r2SCAN+rVV10+SOC run on calcium stannate(10-11) surface (R-3, No. 148), 4.5 Å thick film finished: γ_surf = 1.19 J/m²
DFT (LDA) run on CaTlSCl (R3m, No. 160) (remark: doubtful: it includes the strain energy of another functional's geometry) finished: formation energy = -1.67 eV per atom
r2SCAN+rVV10 run on SrPdF6 (R-3m), (11-20) surface, 7.3 Å film finished: calculated minimum vertical band gap = 2.592 eV
DFT (r2SCAN) run on Sr5Si4 (C2/m) finished: atomic volume = 29.5 Å³ per atom
TM run on Ta2Te3, I substituting for Te (site 1 of 3) in a sheet, 1 in 18 finished: D(E) averaged from about 0.4 eV below to about 0.4 eV above E_F = 0.342 states/eV per atom
DFT (r2SCAN) run on Ge3SiC (C2/m, No. 12), phosphorus atom occupying a carbon lattice site (P_C), substitution level 1/6 finished: substitution energy E_sub = -1.85 eV
hybrid DFT (HSE06) run on ScAu2Zn2Ga (P-3m1), (11-20) surface, 6.7 Å film finished: calculated bandgap energy = 0.00 eV
r2SCAN+D3(BJ) run on ZrW2MoSe3S5 (Pm, No. 6) finished: atomic volume = 19.9 Å³ per atom
DFT (LDA) run on Y3MoC3 (Cmcm) finished: D(E) averaged from about 0.4 eV below to about 0.4 eV above E_F = 0.418 states/eV per atom
DFT-PBEsol run on Hf2Ta3, (001) surface slab, parent-cubic {433} orientation, thickness of about 9 Å, with replacement of the outermost hafnium by titanium finished: workfunction = 3.64 eV
SG4 run on ordered Mg0.4Cd0.6S0.6Se0.4 (Imm2, No. 44) (remark: doubtful: it includes the strain energy of another functional's geometry) finished: formation energy = -0.82 eV per atom
hybrid DFT (HSE06) run on Ti5TaN6 (C2/m), (010) surface, 13.5 Å film (remark: doubtful: it includes the strain energy of another functional's geometry) finished: γ_surf = 2.67 J/m²